{"compound": "SnRh₂Sr₂", "space_group": "Fdd2", "method": "r2SCAN", "shear modulus [GPa]": 21, "Young's modulus [GPa]": 56}
{"compound": "Ca2ThAl6", "space_group": "P6/mmm", "method": "r2SCAN", "shear modulus [GPa]": 45, "Young's modulus [GPa]": 107}
{"compound": "GaSO₄F", "space_group": "C2/c", "method": "r2SCAN+rVV10", "shear modulus [GPa]": 55, "Young's modulus [GPa]": 137}
{"compound": "Ti2IrB2", "space_group": "P4/mbm", "method": "r2SCAN", "shear modulus [GPa]": 195, "Young's modulus [GPa]": 468}